Calculated properties

Q: What does transition-state theory on rev-vdW-DF2//r2SCAN+rVV10 give for the reaction [C4H9S]* + Mo(NMe2)4 → NMe2* + [C4H9S]Mo(NMe2)3 (Mo(NMe2)4 = tetrakis(dimethylamido)molybdenum) at a full inhibitor layer of butanethiol (bound by BuSH → C4H9S* + ½ H2; 6.1 per nm²) on W(110) (clean surface) (in-plane cell area 1.48 nm², pressure of the gas 10 Pa) (remark: not checked against measurements; a structure isn't fully relaxed; an inhibitor lifts off the surface, over an unknown barrier; from a constrained structure, not a true saddle; its electronic state is in doubt; the final products' energy is unknown; with estimated vibrations)?
A: The log10(r_net / s⁻¹) per site at 150 °C, competing reactions neglected is -100.0, the log10(r_net / s⁻¹) per site at 250 °C, competing reactions neglected is -82.1 and the log10(r_net / s⁻¹) per site at 350 °C, competing reactions neglected is -69.9.

Q: What does transition-state theory on ωB97M-V//r2SCAN+rVV10 give for bis(acetylacetonato)dicarbonylruthenium adsorbed on amorphous TiO2 with 4.1 OH per nm² (1.46 nm² cell, gas at 10 Pa) (remark: not checked against measurements; a lower, reacted state exists; one patch of a glass that a learned potential made)?
A: The log10 of the equilibrium fractional coverage by the intact molecule at 250 °C, ignoring reactions is -3.6.

Q: What does transition-state theory on HSE06-D3(BJ)//r2SCAN+rVV10 give for the reaction [C4H9S]* + MoO2Cl2 → Cl* + [C4H9S]MoO2Cl at a full inhibitor layer of butanethiol (bound by BuSH + OH* → C4H9S* + H2O; 5.8 per nm²) on (0001) facet of hexagonal La2O3 bearing 10.0 hydroxyl (OH) groups per square nanometer (in-plane cell area 1.20 nm², pressure of the gas 10 Pa) (remark: not checked against measurements; from a constrained structure, not a true saddle; in the adsorbed product the ligand only bridges to the surface; other bonds change too; the constraint may raise the top; the slab has a lower form; the surface has many forms, and lower ones may exist; with estimated vibrations)?
A: The log10 k_r (reverse reaction, k_r in s⁻¹) at 400 °C is 10.5.

Task: estimate the ωB97M-V//r2SCAN+rVV10 result for the reaction C2H3O2* + H2 → AcOH + H* at a full inhibitor layer of acetic acid (bound by AcOH + OH* → C2H3O2* + H2O; 4.1 per nm²) on amorphous MoO3 with 4.1 OH/nm² (model of the native oxide on Mo) (slab cell with a surface area of 1.46 nm²) (remark: r2SCAN+rVV10 missed its lab check on layers' densities and losses; one patch of a glass that a learned potential made; the reference surface relaxed to a lower form).
Answer: reaction energy from the separated reactants to the separated products 0.78 eV

Q: What does HSE06-D3(BJ)//r2SCAN+rVV10 give for the reaction Mo(PhEt)2 → Mo(PhEt)* + PhEt (Mo(PhEt)2 = bis(ethylbenzene)molybdenum) on α-cristobalite SiO2(101) with 4.9 Si-H per nm² (1.63 nm² cell) (remark: not checked against measurements)?
A: The reaction energy from the separated reactants to the separated products is 1.57 eV.

Task: estimate the transition-state theory on HSE06-D3(BJ)//r2SCAN+rVV10 result for the reaction N-H* + Hf(MeCp)2Me(OMe) → N-Hf(MeCp)2Me* + MeOH (Hf(MeCp)2Me(OMe) = methoxo(methyl)bis(methylcyclopentadienyl)hafnium) on a-Si3N4 with 4.3 F/nm² and 4.3 NH/nm² (in-plane cell area 1.16 nm², pressure of the gas 10 Pa) (remark: r2SCAN+rVV10 missed its lab check on sticking probabilities; its edge-sharing tetrahedra may be unusually reactive; one patch of a glass that a learned potential made; the slab has a lower form; with estimated vibrations).
Answer: E_a(from adsorbed state, 250 °C) in the Arrhenius rate law 1.10 eV, log10 of the rate constant from the adsorbed state in s⁻¹ at 250 °C 0.8, log10 k_r (reverse reaction, k_r in s⁻¹) at 250 °C 5.5 and log10 of the reaction probability per surface collision at 250 °C -8.1

Q: What does ωB97M-V//r2SCAN+rVV10 give for the reaction O-H* + HfCl4 → O-HfCl3* + HCl on aminated monoclinic HfO2(001) with 3.8 × 10¹⁴ cm⁻² bridging NH2 and 3.8 × 10¹⁴ cm⁻² bridging OH (slab cell with a surface area of 1.06 nm²) (remark: not checked against measurements; the slab has a lower form)?
A: The reaction energy with the products still adsorbed, referenced to the separated reactants is -2.41 eV, the reaction energy from the separated reactants to the separated products is -1.91 eV and the desorption energy of the gaseous by-product is 0.50 eV.

Task: estimate the transition-state theory on r2SCAN+rVV10 result for the reaction [C6H6N]* + TiI4 → I* + [C6H6N]TiI3* at a full inhibitor layer of aniline (bound by aniline → C6H6N* + ½ H2; 4.5 per nm²), less one molecule per cell, on bare TiN(100) (1.78 nm² cell, gas at 10 Pa) (remark: not checked against measurements; a product has no bond to the surface, and might desorb; other bonds change too; the product can fall back, so it assumes a further step that takes 1 s; with estimated vibrations).
Answer: log10(r_net / s⁻¹) per site at 250 °C, competing reactions neglected -8.4, log10(r_net / s⁻¹) per site at 400 °C, competing reactions neglected -9.6 and log10(r_net / s⁻¹) per site at 550 °C, competing reactions neglected -10.3

Q: What does optB88-vdW//r2SCAN+rVV10 give for the reaction RuO4 → RuO3* + O* at a full inhibitor layer of 1-octanethiol (bound by OctSH → C8H17S* + ½ H2; 5.7 per nm²) on Ru(0001) (clean surface) (slab cell with a surface area of 1.57 nm²) (remark: not checked against measurements; other bonds change too; the inhibitors move aside, over an unknown barrier)?
A: The reaction energy with the products still adsorbed, referenced to the separated reactants is -2.87 eV.

Task: estimate the ωB97M-V//r2SCAN+rVV10 result for bis(acetylacetonato)dicarbonylruthenium adsorbed on dimerized Si(100)-(2×1) surface saturated with one H atom per dimer atom (slab cell with a surface area of 2.36 nm²) (remark: not checked against measurements).
Answer: molecular adsorption energy (negative if bound) -0.69 eV

Q: What does HSE06-D3(BJ)//r2SCAN+rVV10 give for the reaction Ru(EtCp)2 → Ru(EtCp)* + EtCp* (Ru(EtCp)2 = bis(ethylcyclopentadienyl)ruthenium) on a-Al2O3 with 7.2 F/nm² (slab cell with a surface area of 1.11 nm²) (remark: not checked against measurements; one patch of a glass that a learned potential made; the slab has a lower form)?
A: The reaction energy with the products still adsorbed, referenced to the separated reactants is 1.75 eV.

Task: estimate the transition-state theory on rev-vdW-DF2//r2SCAN+rVV10 result for the reaction MoCl5 → MoCl5* (between the inhibitors) at a full inhibitor layer of butylphosphonic acid (bound by BuPO3H2 → PC4H10O3* + ½ H2; 5.4 per nm²), less one molecule per cell, on Co(0001) (clean surface) (in-plane cell area 1.47 nm², pressure of the gas 10 Pa) (remark: not checked against measurements; each molecule is taken to wait as the bound ion; from a constrained structure, not a true saddle; the adsorbed precursor is ionized, so this holds only at about one per cell; the inhibitors move aside, over an unknown barrier; the product can fall back, so it assumes a further step that takes 1 s; the top may be a constrained point on the way into the layer; with estimated vibrations).
Answer: log10(r_net / s⁻¹) per site at 250 °C, competing reactions neglected -6.4, log10(r_net / s⁻¹) per site at 400 °C, competing reactions neglected -8.1 and log10(r_net / s⁻¹) per site at 550 °C, competing reactions neglected -9.2